Calculated properties

r2SCAN predicts that LaEuCoH₆ in F4̄3m has a site moments (La) of 0.12 μB, a site moments (Eu) of 6.73 μB and a site moments (Co) of 1.29 μB.

r2SCAN gives MnCuAl₂ in P4/mmm a site moments (Mn) of 3.05 μB, a site moments (Cu) of -0.03 μB and a site moments (Al) of -0.08 μB.

r²SCAN+U+rVV10 predicts that RbTlNiBr₆ in P312 has a site moments (Ni) of 1.65 μB and a site moments (Br) of 0.04 μB.

r2SCAN predicts that MnAu₂Zn₈ in Immm has a site moments (Mn) of 3.60 μB.

r²SCAN+U gives VMoF₆ in Fm3̄m a site moments (V) of -1.52 μB and a site moments (Mo) of 1.74 μB.

r²SCAN+U gives TlBiCoF6 in P3 a site moments (Co) of 2.64 μB.

r2SCAN gives Ni8Pd in I4/mmm a site moments (Pd) of 0.26 μB.

r2SCAN predicts that V₃FeRu₂ in P4/mmm has a site moments (Fe) of 2.29 μB and a site moments (Ru) of 0.14 μB.

r2SCAN predicts that Ti₅TaFe₆ in Cmmm has a site moments (Ta) of -0.31 μB.

r2SCAN predicts that Li₂PuF₆ in P3̄1m has a site moments (Pu) of 3.52 μB.

r2SCAN gives LaCo₄ in I4/mmm a site moments (La) of -0.23 μB.

r2SCAN gives Eu₂RhTiO₆ in C2/m a site moments (Eu) of 6.35 μB.

r2SCAN gives NaUTiS₄ in Imma a site moments (U) of 2.03 μB and a site moments (Ti) of 0.69 μB.

r2SCAN gives ZrTiMn in Imma a site moments (Zr) of -0.73 μB, a site moments (Ti) of -0.80 μB and a site moments (Mn) of 3.29 μB.

r2SCAN predicts that Li2NpPuS4 in P2/m has a site moments (Np) of 3.61 μB and a site moments (Pu) of 4.75 μB.

r2SCAN predicts that CrCo₅Ga₄ in P4/mmm has a site moments (Cr) of 1.75 μB.

r2SCAN gives MnPdPt2 in P4/mmm a site moments (Mn) of 4.09 μB, a site moments (Pd) of 0.26 μB and a site moments (Pt) of 0.24 μB.

r²SCAN+rVV10 gives AuF₅ in C2/c a site moments (Au) of 0.10 μB.

r2SCAN predicts that La₁₂Ga₅Al in Immm has a site moments (Al) of -0.05 μB.

r2SCAN gives Sc₄CSb₂ in I4/mmm a site moments (C) of -0.05 μB.

r2SCAN gives GdLu₇O₁₂ in I2₁2₁2₁ a site moments (Gd) of 6.84 μB.

r²SCAN+rVV10 predicts that Ba₃PuSe₇ in Imm2 has a site moments (Pu) of 4.24 μB.

r2SCAN predicts that Zr₆CrAs₂ in P6̄2m has a site moments (Cr) of 2.42 μB.

r2SCAN predicts that Y₈PdCu₂ in C2/m has a site moments (Pd) of 0.05 μB.

r2SCAN predicts that Ti₂Pd₂In in P4/mbm has a site moments (Ti) of 0.05 μB.

r²SCAN+U+rVV10 gives Co₂IrBr₈ in P1̄ a site moments (Ir) of 0.45 μB.

r²SCAN+rVV10 gives In₂USe₃ in C2/m a site moments (U) of 2.07 μB.

r2SCAN gives NpMoO₄(OH)₂ in P1̄ a site moments (Np) of 2.47 μB and a site moments (Mo) of 0.09 μB.

r²SCAN+U predicts that Ca2HfVO6 in P21/c has a site moments (V) of 0.80 μB.

r²SCAN+rVV10 predicts that RbLi₂PuI₆ in R3 has a site moments (Pu) of 4.93 μB.

r2SCAN gives Mn₇SnN₂ in P4/mmm a site moments (N) of -0.04 μB.

r2SCAN gives Ti₄FeCo in Cmmm a site moments (Fe) of 1.34 μB and a site moments (Co) of 1.31 μB.